dysprosium orthoaluminate perovskite, (010) surface plane, against: CdTe by band alignment (HSE06, as a correction to r2SCAN+rVV10) (remark: about 0.4 eV less on a face of like energy; 4f levels left out) => HSE06 valence band offset (hole barrier) from CdTe at the most stable surface 2.14 eV, barrier height min(Φ_e, Φ_h) from CdTe at the HSE06 level 2.14 eV